{"formula": "rhombohedral Ba3K6P4", "sg": "#160", "xc": "DFT (PBEsol)", "PBEsol percentage of the other modes' thermal expansion cancelled at 300 K by phonons that stiffen on expansion [%]": 0.0}
{"formula": "tetragonal ordered Cs0.5Li0.5Cl", "sg": "#129", "xc": "DFT (PBEsol)", "PBEsol percentage of the other modes' thermal expansion cancelled at 300 K by phonons that stiffen on expansion [%]": 2, "adiabatic temperature rise per unit pressure at 300 K (PBEsol) [K/GPa]": 29.1}